Simulation summary

r2SCAN+rVV10//rev-vdW-DF2 run on the reaction Ni(CH2CHCH2)(Cp)* + H* → Ni(CH2CHCH2)* + CpH* on Al/Ni-terminated NiAl(110) (remark: this method puts whole depositions too far uphill) finished: ΔE of reaction with adsorbates at infinite separation = -0.61 eV
ωB97M-V//r2SCAN+rVV10 run on amorphous HfO2 with 6.7 OH per nm², reaction O-H* + HfI4 → O-HfI3* + HI at a full inhibitor layer of bis(dimethylamino)dimethylsilane (bound by SiMe2(NMe2)2 + H* → SiC4H12N* + C2H7N; 1.7 per nm²), less one molecule per cell,, 1.19 nm² cell (remark: not checked against measurements; one patch of a glass that a learned potential made; other bonds change too) finished: energy of the adsorbed products relative to the separated reactants = -2.50 eV, net reaction energy with reactants and products at infinite separation = -2.04 eV
RPBE//rev-vdW-DF2 run on *CH3CH2C(O)CHCHCHCH → *CH3CH2C(O)CCHCHCH + *H over Co(0001) (remark: not checked against measurements) finished: ΔE of reaction with adsorbates at infinite separation = -0.03 eV
r2SCAN+rVV10//rev-vdW-DF2 run on *CNH2 → *CNH + *H over Ru(10-15) (remark: not checked against measurements) finished: ΔE of reaction with adsorbates at infinite separation = -0.77 eV
rev-vdW-DF2//r2SCAN+rVV10 run on amorphous SiO2 with 4.1×10¹⁴ OH/cm², reaction O-H* + Hf(OtBu)4 → O-Hf(OtBu)3* + tBuOH (Hf(OtBu)4 = tetrakis(tert-butoxo)hafnium) at a full inhibitor layer of acetic acid (bound by AcOH + OH* → C2H3O2* + H2O; 3.4 per nm²), 1.45 nm² cell (remark: not checked against measurements; one patch of a glass that a learned potential made; the slab has a lower form) finished: energy of the adsorbed products relative to the separated reactants = -0.09 eV
RPBE//rev-vdW-DF2 run on the reaction AlH(CH3)2* + RhCl3* → AlH(CH3)2Cl* + RhCl2* on Al/Rh-terminated RhAl(110) (remark: this method puts whole depositions too far uphill; a bond is so stretched that an adsorbate may be little more than its pieces) finished: ΔE of reaction with adsorbates at infinite separation = -0.95 eV
RPBE//rev-vdW-DF2 run on Mo(C2H5)F3(a) → MoF3(a) + C2H5(a) on the molybdenum (110) surface (remark: this method puts whole depositions too far uphill) finished: ΔE of reaction with adsorbates at infinite separation = -0.35 eV
optB88-vdW//rev-vdW-DF2 run on SiClF2* → SiF2* + Cl* step on the Si-terminated PtSi(011) slab (axes b < a < c) (remark: not checked against measurements) finished: ΔE of reaction with adsorbates at infinite separation = -0.25 eV